| formula | system | method | remark | change in the same atom's Si 2p binding energy on introducing the defect [eV] |
|---|---|---|---|---|
| SiO2/Si(110) | Si atom (bonded to 5 O at 1.65 to 1.83 Å; 1.8 Å from the defect's centre; 4.7 Å into the amorphous SiO2 from the interface) at an O dangling bond (backed by one Si) (charge -1; 5.8 Å into the amorphous SiO2 from the interface) in a stack | HSE06 ΔSCF | atoms' shifts narrowly missed their lab check; one small model of the interface; atoms move off their sites; the frozen core made Si's shifts 12% too large in test molecules | -1.08 |